Within revPBE, a two-dimensional crystal of GeBiSbTe4 (biaxially strained in plane by +0.5%) (remark: doubtful) is found to have an electron affinity of 4.96 eV.

ordered Mg0.8Zn0.2O [R-3m] (uniaxial [0001] strain of -0.5%) was studied in SevenNet-0 (machine-learned potential), where its energy relative to the unstrained cell equals 0.181 meV/atom and its uniaxial stress, positive in tension equals -1.188 GPa.

ordered PbSe0.25Te0.75 [R-3m] (+3% strain along the [11-20] axis, no transverse cell relaxation) was studied in HSE06, where its calculated band gap equals 1.11 eV.

Within PBE, sinoite (Si2N2O) (sheared by +1.5% between the [001] and [100] axes) is found to have a calculated smallest direct gap of 4.917 eV.